{"formula": "GaAl2B3N6", "sg": "P-6m2", "xc": "r2SCAN meta-GGA", "remark": "doubtful: it includes the strain energy of another functional's geometry", "heat of formation [eV/atom]": -0.3}